First-principles data

| Crystal | Method | Remark | Thermodynamic energy threshold E$_{thr}$ at 0 K [eV] |
|---|---|---|---|
| gas-phase ion-pair formation e⁻ + ZnHEt → ZnH⁻ + C2H5⁺ + e⁻ | PBE0-D3(BJ)//ωB97X-D3(BJ) | not checked against measurements | 10.11 |
| gas-phase dissociative electron attachment e⁻ + ScHEt2 → ScEt2 + H⁻ | B2GP-PLYP-D3(BJ)//ωB97X-D3(BJ) | not checked against measurements | 2.68 |
| the gas-phase dissociative ionization e⁻ + SnMeBr → SnMe⁺ + Br + 2 e⁻ | B2GP-PLYP-D3(BJ)//ωB97X-D3(BJ) | not checked against measurements | 10.19 |
| dissociative attachment of an electron to an isolated N(OH) molecule yielding OH⁻ and atomic N | ωB97M-V//ωB97X-D3(BJ) | not checked against measurements | 1.44 |